{"formula": "Pt2AgGa", "sg": "I4/mmm", "xc": "r2SCAN", "formation energy [eV/atom]": -0.34}
{"formula": "ordered Hf0.5Ti0.5Fe2", "sg": "#216", "xc": "AM05", "remark": "doubtful", "formation energy [eV/atom]": -0.35}